First-principles data

r2SCAN predicts that hexagonal ScIrAs (space group P-62m) has an electronic DOS at the Fermi energy of 0.53 per eV per atom.
r2SCAN gives orthorhombic Nb<sub>6</sub>Mo<sub>5</sub>Ir (space group Immm) an electronic DOS at the Fermi energy of 0.53 per eV per atom.
r2SCAN predicts that tetragonal YCuGa<sub>5</sub> (space group P4/mmm) has an electronic DOS at the Fermi energy of 0.34 per eV per atom.
r2SCAN gives Pd16SbP5 (space group P-1) an electronic DOS at the Fermi energy of 0.39 per eV per atom.
r2SCAN predicts that orthorhombic Zr<sub>2</sub>Zn<sub>3</sub>Al (space group Pmm2) has an electronic DOS at the Fermi energy of 0.46 per eV per atom.
r2SCAN gives cubic MgAl<sub>7</sub> (space group Fm-3m) an electronic DOS at the Fermi energy of 0.30 per eV per atom.
r2SCAN gives cubic Ag<sub>3</sub>Ga<sub>8</sub> (space group Pm-3m) an electronic DOS at the Fermi energy of 0.32 per eV per atom.
r2SCAN predicts that tetragonal ZnRh5Ca2B2 (space group #127) has an electronic DOS at the Fermi energy of 0.33 per eV per atom.